Q: What does LDA give for a neutral As-on-Ti antisite in Cu4TiP2As2 (P4/mmm) (36-atom cell, from the pure elements) (remark: doubtful: it includes the strain energy of another functional's geometry)?
A: The formation energy is 3.51 eV.